Within PBEsol, a (100) slab of CuTlF3 [No. 140] (11.9 Å film) is found to have a surface energy of 0.3 J/m2.
A (11-20) slab of Ga3InBP5 [No. 160] (5.7 Å film) was studied in r2SCAN (remark: doubtful: the cells may differ in a second way, such as a distortion that only some of them made, so their differences needn't come from the stated change), where its surface energy equals 0.7 J/m2.
A (10-10) slab of Ni2Si [No. 189] (11.1 Å film) was studied in HSE06 (remark: doubtful: it includes the strain energy of another functional's geometry), where its surface energy equals 2.3 J/m2.
Within r2SCAN, a (0001) slab of CuFeO3 [No. 148] (18.2 Å film) (remark: not the ground state) is found to have a surface energy of 0.6 J/m2.
A (010) slab of anticotunnite Li2S (5.6 Å film) was studied in r2SCAN, where its surface energy equals 0.6 J/m2.
A (100) slab of Pd6MnV2 [No. 12] (8.1 Å film) was studied in TM (remark: doubtful: it includes the strain energy of another functional's geometry), where its surface energy equals 2.6 J/m2.
The (101) surface of Pd4Ni [I4/mmm] (8.1 Å film) was studied in MS1 (remark: doubtful: it includes the strain energy of another functional's geometry), where its surface energy equals 1.7 J/m2.
The (010) surface of YSbS3 [P21/m] (12.2 Å film) was studied in vdW-DF3-opt1 (remark: doubtful: it includes the strain energy of another functional's geometry), where its surface energy equals 0.7 J/m2.
The (10-11) surface of V3Mn2Al2 [R-3m] (3.5 Å film) was studied in PET-OMat-S (machine-learned potential), where its surface energy equals 2.6 J/m2.
A (010) slab of ZnCd3S3Se [No. 8] (10.2 Å film) was studied in SevenNet-l3i5+D3(BJ) (machine-learned potential), where its surface energy equals 0.5 J/m2.
A (11-20) slab of Au6BaGe [No. 166] (10.2 Å film) was studied in r2SCAN, where its surface energy equals 0.8 J/m2.
Within r2SCAN, a (11-20) slab of hcp Sn (10.1 Å film) is found to have a surface energy of 0.3 J/m2. In the lab, Sn (I41/amd) shows a mean surface energy of 0.68 J/m² (polycrystal).
A (110) slab of Ag2V3 [No. 139] (4.2 Å film) was studied in HSE06 (remark: doubtful: it includes the strain energy of another functional's geometry), where its surface energy equals 1.6 J/m2.
A (101) slab of InZn2Hf3 [No. 123] (11.7 Å film) was studied in mBEEF (remark: doubtful: it includes the strain energy of another functional's geometry), where its surface energy equals 1.8 J/m2.
A (101) slab of Ir3Hf2Mg [No. 123] (12.0 Å film) was studied in PBEsol, where its surface energy equals 2.5 J/m2.
Within r2SCAN+D4, a (010) slab of CdMgSSe [No. 8] (8.3 Å film) is found to have a surface energy of 0.5 J/m2.
A (100) slab of CoBaSi2 [No. 59] (5.8 Å film) was studied in vdW-DF3-opt1 (remark: doubtful: it includes the strain energy of another functional's geometry), where its surface energy equals 1.2 J/m2.
A (101) slab of RhNb2 [No. 140] (6.0 Å film) was studied in HSE06 (remark: doubtful: it includes the strain energy of another functional's geometry), where its surface energy equals 2.5 J/m2.
A (100) slab of ZrNiGeAs [No. 129] (3.7 Å film) was studied in PBEsol, where its surface energy equals 1.5 J/m2.
A (100) slab of GaAgMg2Se4 [No. 121] (8.9 Å film) was studied in mBEEF (remark: doubtful: it includes the strain energy of another functional's geometry), where its surface energy equals 0.7 J/m2.
The (001) surface of In2PSb [P21/m] (10.8 Å film) was studied in LDA (remark: doubtful: it includes the strain energy of another functional's geometry), where its surface energy equals 0.3 J/m2.
Within HSE06, a (11-20) slab of AlCuNiZr [No. 187] (6.2 Å film) (remark: doubtful: it includes the strain energy of another functional's geometry) is found to have a surface energy of 2.0 J/m2.
Within r2SCAN, the (100) surface of BaCa2Au2 [I4/mmm] (4.8 Å film) is found to have a surface energy of 0.5 J/m2.
A (11-20) slab of CrMoW2N4 [No. 187] (5.6 Å film) was studied in r2SCAN, where its surface energy equals 2.3 J/m2.
Within MACE-MPA-0 (machine-learned potential), a (101) slab of In2Pd4La [No. 139] (8.7 Å film) is found to have a surface energy of 0.9 J/m2.
Within r2SCAN, the (100) surface of YPd3Au4 [Immm] (4.0 Å film) is found to have a surface energy of 1.4 J/m2.
Within PBEsol+SOC, a (10-10) slab of NiCo5Fe6 [No. 164] (3.4 Å film) is found to have a surface energy of 2.8 J/m2.
Within r2SCAN+rVV10, a (110) slab of laurionite-type SrHOI (9.2 Å film) (remark: doubtful: it includes the strain energy of another functional's geometry) is found to have a surface energy of 0.5 J/m2.
Within r2SCAN, a (101) slab of ThCr2Si2-type Rh2BaAs2 (7.7 Å film) is found to have a surface energy of 0.8 J/m2.
The (001) surface of CoCr2Te4 [C2/m] (11.6 Å film) was studied in HSE06 (remark: doubtful: it includes the strain energy of another functional's geometry), where its surface energy equals 0.9 J/m2.
A (0001) slab of SnMgP [No. 166] (9.1 Å film) was studied in PBEsol, where its surface energy equals 0.3 J/m2.
The (110) surface of TaCoNiAl [F-43m] (4.2 Å film) was studied in SevenNet-l3i5 (machine-learned potential), where its surface energy equals 1.6 J/m2.